Calculated properties

According to DFT-HSE06, hydrogen at an interstitial site near the junction of orthorhombic-phase HfO₂(100) and amorphous Al₂O₃ (3.6 Å into the amorphous Al2O3 from interface 1, bonded to 1 O at charge +1, bonded to 2 Al at charge -1) (remark: one site in one model; a metastable level; includes a wider rearrangement of the stack; this method missed its lab check; includes rebonding) has a Franck–Condon level for the 0 → +1 charge change, measured up from the VBM of orthorhombic HfO₂ of 0.55 eV, a lattice relaxation energy following the vertical 0 → +1 transition of 5.10 eV and a mass-weighted displacement ΔQ between charge states +1 and 0 of 12.1 amu^½ Å.